| Formula | System | Functional | Remark | 300 °C reverse rate constant per site at unit coverages, log10(k/s⁻¹) |
|---|---|---|---|---|
| *CO2 → *CO + *O on Ru(10-15) predosed with oxygen to 8.9 atoms nm⁻² | in-plane cell area 1.35 nm² | harmonic transition-state theory on r2SCAN+rVV10//rev-vdW-DF2 | the same calculation in rev-vdW-DF2 missed its lab check on clean surfaces' barriers; the layer rearranges into a higher form than its reference, and a lower one may exist; the barrier may be too high, as the path starts above the reactants' lowest state; the search may have missed a lower arrangement of the layer | 4.3 |